Calculated properties

We ran GGA-PBEsol on fergusonite LuNbO<sub>4</sub> (remark: doubtful) and found that its electron band mass is 1.54 m_e.

We ran rSCAN on MoPdNi<sub>2</sub>Ge<sub>2</sub> in P4mm, #99 (remark: doubtful: the average over energy may be far from the value at the Fermi level itself, and can even change the other way) and found that its DOS near E<sub>F</sub> (about ±0.4 eV) is 0.740 states/eV per atom.

We ran GLLB-SC on MgSe in P4<sub>2</sub>/mnm, #136 and found that its hole eff. mass (directional harmonic avg.) is 0.963 m_e.

We ran PBEsol+DMFT on NbIr3 in Pm-3m and found that its maximum PM-phase persistent d-shell moment is 0.000 Bohr magnetons, its largest equal-time local magnetic moment of any d shell is 1.690 Bohr magnetons and its effective mass enhancement is 1.011.

We ran MACE-MPA-0 (machine-learned potential) on TiNi2Si2 in I4/mmm and found that its Hill-averaged shear modulus G<sub>H</sub> is 80.40 GPa, its aggregate Young's modulus Y (VRH) is 207.7 GPa, its c<sub>11</sub> is 230.8 GPa, its c<sub>12</sub> is 122.6 GPa, its c<sub>13</sub> is 126.4 GPa and its c<sub>33</sub> is 293.0 GPa.

When CoIrPt<sub>2</sub>Cu<sub>2</sub> in C2/m, #12 (superlattice, 1/1 stacking) is calculated with MACE-MPA-0 (machine-learned potential), the incompressibility is 219 GPa.

When Sr<sub>2</sub>MnZnO<sub>2</sub>SeS in P3m1, #156 (superlattice, 1/1 stacking) is calculated with N12-SX, the calculated energy band gap is 2.45 eV.

When TaCoNiAl in F-43m (1 + 1 superlattice) is calculated with HSE06, the ΔE<sub>f</sub> is -0.28 eV per atom.